DFT results

r2SCAN+rVV10 predicts that C22H12MnO8 in P-1 has a highest phonon frequency of 3206 cm-1, a highest longitudinal phonon frequency at gamma of 3206 cm-1, a mean phonon frequency of 1019 cm-1, a Debye temperature of the mean phonon frequency of 1955 K, a widest phonon gap of 1208 cm-1 and a zero point energy of 189.6 meV/atom.

r2SCAN gives Suzuki phase MgLi6Br8 a highest phonon frequency of 356 cm-1, a mean phonon frequency of 148 cm-1, a Debye temperature of the mean phonon frequency of 283 K, a widest phonon gap of 13 cm-1, a zero point energy of 27.4 meV/atom and an isochoric specific heat at 298 K of 0.504 J/(g K).

r2SCAN predicts that indium arsenate (InAsO4) in Pnma has a highest phonon frequency of 939 cm-1, a highest longitudinal phonon frequency at gamma of 939 cm-1, a mean phonon frequency of 395 cm-1, a Debye temperature of the mean phonon frequency of 758 K, a widest phonon gap of 155 cm-1 and a zero point energy of 73.5 meV/atom.

r2SCAN predicts that CuSrSeF in P4/nmm has a highest phonon frequency of 381 cm-1, a highest longitudinal phonon frequency at gamma of 381 cm-1, a mean phonon frequency of 153 cm-1, a Debye temperature of the mean phonon frequency of 294 K, a widest phonon gap of 14 cm-1 and a zero point energy of 28.5 meV/atom.

r2SCAN predicts that lutetium ruthenium oxide (Lu3RuO7) in Amm2 has a highest phonon frequency of 839 cm-1, a mean phonon frequency of 332 cm-1, a Debye temperature of the mean phonon frequency of 637 K, a widest phonon gap of 11 cm-1, a zero point energy of 61.8 meV/atom and an isochoric specific heat at 298 K of 0.292 J/(g K).

r2SCAN+U predicts that Ba2CaFeO6 in Fm-3m (remark: may be too low, without LO-TO splitting) has a highest phonon frequency of 679 cm-1.

r2SCAN predicts that TlSrF5 in C2/c has a highest phonon frequency of 472 cm-1, a highest longitudinal phonon frequency at gamma of 472 cm-1, a mean phonon frequency of 228 cm-1, a Debye temperature of the mean phonon frequency of 437 K, a widest phonon gap of 0 cm-1 and a zero point energy of 42.3 meV/atom.

r2SCAN+rVV10 gives cadmium chloride (CdCl2) in R-3m a highest phonon frequency of 245 cm-1, a highest longitudinal phonon frequency at gamma of 239 cm-1, a mean phonon frequency of 149 cm-1, a Debye temperature of the mean phonon frequency of 286 K, a widest phonon gap of 6 cm-1 and a zero point energy of 27.7 meV/atom.

r2SCAN+rVV10 gives Ba6Te5Se in C2/m a highest phonon frequency of 147 cm-1, a highest longitudinal phonon frequency at gamma of 147 cm-1, a mean phonon frequency of 84 cm-1, a Debye temperature of the mean phonon frequency of 161 K, a widest phonon gap of 0 cm-1 and a zero point energy of 15.6 meV/atom.

r2SCAN predicts that CaC4O4 in I41/amd has a highest phonon frequency of 2279 cm-1, a mean phonon frequency of 608 cm-1, a Debye temperature of the mean phonon frequency of 1167 K, a widest phonon gap of 618 cm-1, a zero point energy of 113.1 meV/atom and an isochoric specific heat at 298 K of 0.910 J/(g K).

r2SCAN gives aluminum hydride (AlH3) in R-3c a highest phonon frequency of 2069 cm-1, a mean phonon frequency of 935 cm-1, a Debye temperature of the mean phonon frequency of 1795 K, a widest phonon gap of 488 cm-1, a zero point energy of 174.0 meV/atom and an isochoric specific heat at 298 K of 1.27 J/(g K).

r2SCAN+U predicts that BaFe2(PO4)2 in P1 has a highest phonon frequency of 1170 cm-1, a highest longitudinal phonon frequency at gamma of 1169 cm-1, a mean phonon frequency of 441 cm-1, a Debye temperature of the mean phonon frequency of 846 K, a widest phonon gap of 297 cm-1 and a zero point energy of 82.0 meV/atom.